Compound; Space group; Method; Result
SrVO2(PO4); P2_1/c; DFT (r2SCAN); "rms displacement at 298 K (Sr, a) 0.101 Å; rms displacement at 298 K (Sr, b) 0.085 Å; rms displacement at 298 K (Sr, c) 0.095 Å; rms displacement at 298 K (V, a) 0.081 Å; rms displacement at 298 K (V, b) 0.070 Å; rms displacement at 298 K (V, c) 0.075 Å"
Sr3AlSb3; Cmce; r²SCAN+rVV10; "rms displacement at 298 K (Sb, a) 0.106 Å; rms displacement at 298 K (Sb, b) 0.111 Å; rms displacement at 298 K (Sb, c) 0.105 Å"